Computed values

Formula & Symmetry & Case & Functional & Remark & Surface energy [J/m2] \\
\hline
MgHgZnTe3 (11-20) surface & P3m1 & 6.7 Å thick & DFT-PBEsol & - & 0.28 \\
PtAu & R-3m & (11-20) surface, 7.0 Å film & SevenNet-0 (machine-learned potential) & - & 1.42 \\
Ga2AlAs3 (11-20) surface & P3m1 & 4.0 Å thick & r2SCAN+D3(BJ) & doubtful: it includes the strain energy of another functional's geometry & 0.73 \\
scandium tantalate (100) surface & I-4m2 & 5.9 Å thick & DFT (LDA) & doubtful: it includes the strain energy of another functional's geometry & 1.20 \\
ordered Sn0.5Ge0.5O2 (100) surface & I-4m2 & 7.8 Å thick & AM05 & doubtful: it includes the strain energy of another functional's geometry & 0.74 \\
Co2Cu & I4/mmm & (100) surface, 3.8 Å film & DFT-PBE & - & 2.13 \\
AgCuAl (100) surface & C2/m & 19.7 Å thick & DFT-PBEsol & - & 1.25 \\
CoPt2Cu (110) surface & Pmmm & 8.6 Å thick & DFT-PBEsol & - & 1.94 \\
Co3Ni2 (001) surface & C2/m & 7.7 Å thick & DFT-PBEsol & - & 3.04 \\
Na2CdCl4 (010) surface & Pbam & 17.7 Å thick & BLYP & - & 0.16 \\
chalcopyrite silver indium diselenide (110) surface & I-42d & 13.1 Å thick & DFT-r2SCAN & - & 0.35 \\
vanadium dioxide(R) & - & (100)-oriented surface, 11.5 Å thick & DFT-PBE & - & 0.45 \\
ZnSnAsSb (11-20) surface & R3m & 4.3 Å thick & BLYP & doubtful: it includes the strain energy of another functional's geometry & 0.20 \\
ordered Sc0.5In0.5N (010) surface & C2/m & 4.9 Å thick & DFT-PBE & - & 2.13 \\
hexagonal germanium oxide (0001) surface & - & 5.6 Å thick & rigid-ion Morse (force field) & - & 2.29 \\
LiPt (11-20) surface & P-6m2 & 5.5 Å thick & DFT (LDA) & - & 2.02 \\